[r2SCAN+rVV10] ZrTaS4 (C2/m): ρλ product along the least favorable axis = 207 ×10⁻¹⁶ Ω m²
[DFT (r2SCAN)] AuSn5 (Cmmm): ρλ product along the least favorable axis = 11.8 ×10⁻¹⁶ Ω m²
[DFT (r2SCAN)] Pd6AuZn5 (Immm): ρλ product along the least favorable axis = 17.9 ×10⁻¹⁶ Ω m²
[DFT (r2SCAN)] LaAu10Zn2 (Fmmm): ρλ product along the least favorable axis = 21.7 ×10⁻¹⁶ Ω m²
[r2SCAN+U] Ca2MnIrO6 (C2/m): ρλ product along the least favorable axis = 373 ×10⁻¹⁶ Ω m², transport spin polarization Pt = 100 %
[DFT (r2SCAN)] Ba5Si3F (I4/mcm): ρλ product along the least favorable axis = 122 ×10⁻¹⁶ Ω m²
[r2SCAN+rVV10] Cs3U2NpSe9 (P-3m1): ρλ product along the least favorable axis = 117 ×10⁻¹⁶ Ω m², transport spin polarization Pt = 56 %
[DFT (r2SCAN)] NiMo6Te8 (P1): ρλ product along the least favorable axis = 280 ×10⁻¹⁶ Ω m²
[DFT (r2SCAN)] VPd12Bi3 (P4/mmm): ρλ product along the least favorable axis = 32.2 ×10⁻¹⁶ Ω m², transport spin polarization Pt = 0.0 %
[DFT (r2SCAN)] Mg3FePd12 (P4/mmm): ρλ product along the least favorable axis = 13.2 ×10⁻¹⁶ Ω m², transport spin polarization Pt = 30 %
[DFT (r2SCAN)] Sc3Sb2P (Fddd): ρλ product along the least favorable axis = 46.6 ×10⁻¹⁶ Ω m²
[r2SCAN+rVV10] La5ScSe6 (C2/m): ρλ product along the least favorable axis = 15.3 ×10⁻¹⁶ Ω m²